{"formula": "Ba2TlNbO6", "sg": "#148", "xc": "TASK", "mean electron mass [m_e]": 0.33}
{"formula": "CdClI", "sg": "#11", "case": "under uniaxial strain of +1.2% in the [001] direction", "xc": "rev-vdW-DF2", "mean electron mass [m_e]": 0.29}
{"formula": "C6F8O4", "sg": "#2", "xc": "PBEsol+D3(BJ)", "remark": "doubtful", "mean electron mass [m_e]": 5.66}
{"formula": "Cd3Mg3S2Se4", "sg": "#156", "xc": "mBJ", "mean electron mass [m_e]": 0.27}
{"formula": "Al4ZrGeS10", "sg": "Amm2", "xc": "r2SCAN", "remark": "doubtful", "mean electron mass [m_e]": 0.91}
{"formula": "MgCN2", "sg": "#166", "case": "under uniaxial strain of -2% in the [0001] direction", "xc": "rev-vdW-DF2", "mean electron mass [m_e]": 0.96}
{"formula": "B5AlN4P2", "sg": "#146", "case": "biaxially strained by +1% in the (0001) plane", "xc": "TASK", "remark": "doubtful", "mean electron mass [m_e]": 0.68}
{"formula": "ordered Ga0.2Al0.8As", "sg": "#119", "xc": "SCAN", "remark": "doubtful", "mean electron mass [m_e]": 0.32}